Calculated properties

[DFT-r2SCAN] a (10-13) grain boundary in Ru with S for its roomy atom: segregation energy per defect = -0.84 eV, boundary energy = 0.19 J/m², excess volume = 0.832 Å
[r²SCAN (on a learned potential's structure, mesh ang: 32)] Cu Σ5(310) grain boundary co-doped with one O atom in void 1 and one S atom in place of Cu at the roomy site: segregation energy per defect = -1.25 eV, boundary energy = -1.03 J/m²